Computed values

crystal; space group; case; functional; remark; result
densified vitreous SiO₂; -; one Ar atom; rev-vdW-DF2 on r²SCAN+rVV10 geometries; "not checked against measurements; the glass is a bond-switching model"; "median of E_TS − E_gas for permeation over 5 cells (TS: highest point of the easiest path through the glass, gas: free-gas reference state) 2.29 eV; median of E_TS − E_min for diffusion over 5 cells (TS: highest point of the easiest path through the glass, min: lowest-energy site) 2.31 eV"
anatase TiO2; I41/amd; N on O's site next to Y on Ti's site, charge +1, C1 symmetry, atom: the defect's N, with 1 O, 2 Ti and 1 Y as neighbours; r²SCAN; -; "largest principal self-force constant with all other atoms frozen 37.8 eV/Å²; middle eigenvalue of the on-site force-constant matrix with all other atoms held fixed 20.5 eV/Å²; self-force constant along the softest principal axis with the rest of the lattice frozen 3.32 eV/Å²"
OH-terminated m-HfO₂(-111) (terminal OH: 2.3 nm⁻², bridging OH: 2.3 nm⁻²); -; "surface Hf atom (bonded to 6 O, and to N of the adsorbate; 1.8 Å below the adsorbate-free surface's top heavy atom) beside intact adsorbed BuNH2, 0.76 nm⁻² coverage"; PBEsol ΔSCF on r²SCAN+rVV10 geometries; "its lab check passed, but had no case like this; its calibration, in a metal, may not carry over; less sure for a transition metal in a compound"; Hf 4f7/2 binding energy (referenced to the vacuum level of the adsorbate-free surface, calibrated to one measured line) 21.04 eV
β-Si3N4(0001) with 6.0 OH and 6.0 NH per nm²; -; "MoO2Cl2 adsorbed on a full inhibitor layer of bis(dimethylamino)dimethylsilane (bound by SiMe2(NMe2)2 + H* → SiC4H12N* + C2H7N; 2.0 per nm²), 1.50 nm² cell"; optB88-vdW//r²SCAN+rVV10; "not checked against measurements; the slab has a lower form"; molecular adsorption energy (negative if bound) -0.67 eV
H2Se adsorbed on hydroxylated monoclinic ZrO2(-111), with 4.5 bridging OH per nm²; -; coverage 0.75 per nm², reacted: split into SeH (on Zr) and H (on O), 1 Se-H bond opened; r²SCAN+rVV10; "not checked against measurements; other products may be lower"; reactive adsorption energy from the gas (negative if exothermic) -1.31 eV
gaseous ZrClBr2⁻; -; triplet, anion of: dibromochlorozirconium; ωB97M-V//ωB97X-D3(BJ); "the singlet is spin-contaminated, so the true gap may differ much; a ground state's spin is unsure"; electronic energy of the singlet state with respect to the triplet state 0.00 eV
isolated slab with 4 metal-atom layers built from bulk ferroelectric Pca21 Hf₀.₅Zr₀.₅O₂ in the (010) orientation; -; polar axis c, Hf and Zr in alternate planes, in-plane lattice relaxed, with areas as cut, bare; HSE06 on r²SCAN+rVV10 geometries; not checked against measurements; "surface energy σ (mean of both faces) 1.78 J/m^2; relative energy with the bulk monoclinic (P21/c) phase set to zero 802.6 meV per cation; bulk energy of the parent phase with respect to monoclinic P21/c bulk 66.5 meV per cation; absolute vacuum-level difference between the two surfaces 0.00 eV"
Al₇BN₈; Cm; Na at an interstitial site (Naᵢ), alloy with an ordered atomic arrangement; r²SCAN; this charge state isn't settled; Q_Bader(Na), q = -1 0.80 e
gas-phase reaction SiCl(CH3)3 + Si(NH2)4 → Si(CH3)3(NH2) + SiCl(NH2)3; -; "second reactant: a molecular model of an amino group; surface modeled: silicon nitride"; PW6B95-D3(BJ)//ωB97X-D3(BJ); not checked against measurements; enthalpy change at 298 K from the separated reactants to the singlet activated complex of step 1 of 2 70.9 kJ mol⁻¹
Cu self-diffusion along the coincidence interface of Cu(111) with Al-terminated α-Al2O3(0001); -; 13:4 lattice match, 13.9° rotation, strains of -4.2% and -4.2% in Al₂O₃; GGA-PBEsol; "the same calculation in r2SCAN missed its lab check; an idealized interface; metastable, as the host can rebuild around the defect; the cell's two interfaces act on each other across the thin layer"; "copper self-interstitial migration barrier, [-101] direction 0.69 eV; copper self-interstitial migration barrier, [1-21] direction 0.69 eV"
otherwise H-passivated Si(110) surface; -; reaction GeH3CH3(g) → GeH2CH3* + H* (dissociative adsorption) at two bonded surface atoms (bare Si and bare Si), A = 1.25 nm² per surface cell; r²SCAN+rVV10; -; "d_Ge-Si (new bond, final state) 2.41 Å; d_H-Si (new bond, final state) 1.50 Å"
InGaZnO₄; P2/m; N at an interstitial site (Nᵢ), Ga and Zn ordered in rows, charge +3, C1 symmetry, local vibrational mode: the 2nd highest of 3 found about its light atoms, mainly a stretch of O-N; r²SCAN; "its lab check passed, but had no case like this; further local modes may be missing"; "harmonic ¹⁴N → ¹⁵N isotope shift for the defect N atom -26.1 1/cm; ¹⁶O → ¹⁸O isotope shift of the harmonic frequency for an O atom 1.28 Å from the defect N atom -21.9 1/cm"
atomic nitrogen overlayer on the copper (111) surface; -; in-plane cell area 0.9 nm²; rev-vdW-DF2; the surface itself rearranges; "average formation energy per adsorbed species at 4.4 per square nanometre, relative to N₂ in the gas phase 0.91 eV; average formation energy per adsorbed species at 6.7 per square nanometre, relative to N₂ in the gas phase 0.97 eV"
clean (0001) facet of Ru; -; (dimethylamino)trimethylsilane adsorbed, 1.01 nm² surface unit cell, gas-phase pressure of 10 Pa; transition-state theory on optB88-vdW//r²SCAN+rVV10; not checked against measurements; lg θ_eq for molecular adsorption at 250 °C, with no reactions considered -3.6
short-circuited W(110)/Pca2_1-Hf₀.₅Zr₀.₅O₂(001)/W(110) heterostructure; -; 8 cation planes thick, ordered alloy, bcc W strained to fit the film, abrupt single-domain model, polarization counted from cubic fluorite, with Ta in place of all the outermost cations and 1/2 O added for each outermost cation at its top interface; PBEsol on r²SCAN+rVV10 geometries; not checked against measurements; "ferroelectric modulation of the two-interface mean electron barrier (P↑ minus P↓) -0.53 eV; energy of the up-polarized state relative to the down-polarized state -0.35 J/m^2"
the gas-phase dissociation HfMeF⁻ → HfF + CH3⁻; -; -; ωB97M-V//ωB97X-D3(BJ); not checked against measurements; dissociation energy (T = 0 K) 3.37 eV
gas-phase dissociative electron attachment e⁻ + TaO(OMe)2 → TaO(OMe) + OCH3⁻; -; -; ωB97M-V//ωB97X-D3(BJ); "not checked against measurements; spin-contaminated"; thermodynamic threshold (T = 0 K) 3.49 eV
otherwise clean Si(001) 2×1 surface with one P atom in the nearest equivalent outermost-layer site not bonded to the site; -; "reaction PH2* → PH* + H* (decomposition of an adsorbed fragment; the group's H moves to a surface Si atom that is two bonds from its site, and its P atom bonds to a surface Si atom that is bonded to its site) at the two atoms of one dimer (Si-PH2 and Si-H), A = 2.36 nm² per surface cell"; transition-state theory on rev-vdW-DF2//r²SCAN+rVV10; "r2SCAN+rVV10 missed its lab check on barriers; a bare dimer is flat rather than buckled in some state; a structure isn't fully relaxed; its electronic state is in doubt"; "log10 k (k in s⁻¹) at 400 °C 5.8; log10 k (k in s⁻¹) at 600 °C 7.3; log10 k (k in s⁻¹) at 800 °C 8.2; log10 k (k in s⁻¹) at 1000 °C 8.9"
a Si vacancy near the interface of HfO2/SiO2 on Si0.75Ge0.25(001) strained to Si; -; 1.7 Å into the Si0.75Ge0.25 from interface 1, the upper (001) face of Si0.75Ge0.25 against SiO2, at a site bonded to 1 Ge + 3 Si; r²SCAN; "one site in one model; one charge is only metastable; a nearby site is lower; a lower state of another sort isn't counted; includes a wider rearrangement of the stack; the same calculation in HSE06 missed its lab check"; Fermi level position above the Si₀.₇₅Ge₀.₂₅ VBM where the stable charge state changes between +1 and 0 -0.50 eV
perovskite-type BaTiO₃; -; sp. gr. R3m, zero applied stress, pseudo-cubic basis with c ≥ b ≥ a; GGA-PBEsol; -; "unit-cell dimension a 3.990 Å; lattice constant b 3.990 Å; cell length c 3.991 Å; V/Z 63.53 Å³"
dissociation of adsorbed SiH₂I₂ into SiHI₂* and H* on Si-terminated t-WSi₂(112) (tetragonal); -; -; rev-vdW-DF2; not checked against measurements; ΔE_r (each adsorbed species calculated separately) -1.31 eV
GaAs; F-43m; missing arsenic atom in the arsenic-terminated core of the 90° Shockley partial, Burgers vector 1/6⟨112⟩, line along ⟨110⟩, glide plane (111), core structure: glide set, with the double-period reconstruction, one defect per 16.0 Å of line; HSE06 on r²SCAN geometries; "not checked against measurements; a neighbour fills the vacancy at the core or in the bulk"; "most stable charge state at the dislocation core with the Fermi level at mid-gap -1 e; equilibrium charge state q in the bulk for E_F = E_VBM + E_g/2 1 e; +3/+1 charge-state transition energy in the bulk crystal, away from the dislocation, referenced to the bulk valence band edge 0.08 eV; +1/-1 charge-state transition energy in the bulk crystal, away from the dislocation, referenced to the bulk valence band edge 0.80 eV; -1/-3 charge-state transition energy in the bulk crystal, away from the dislocation, referenced to the bulk valence band edge 1.13 eV"
amorphous ternary oxide containing indium and zinc in a mole ratio of 1 to 2; -; O atom (bonded to 2 In and 2 Zn at 1.94 to 2.20 Å), quenched, defect-free, sample ID 2; LAK on r²SCAN geometries; "such values missed their lab check; a learned potential made the glass; the sign means little, as η is near 1"; NQCC C_Q for ¹⁷O -1.22 MHz
w-CoO(0001) with a bridging OH density of 5.7 × 10¹⁴ cm⁻² (Co native oxide model); -; reaction O-H* + Hf(OiPr)4 → O-Hf(OiPr)3* + iPrOH (Hf(OiPr)4 = tetraisopropoxohafnium), A = 1.40 nm² per cell; HSE06-D3(BJ)//r²SCAN+rVV10; "r2SCAN+rVV10 missed its lab check on barriers; includes a rearrangement of the surface"; surface reaction barrier starting from the adsorbed state 0.50 eV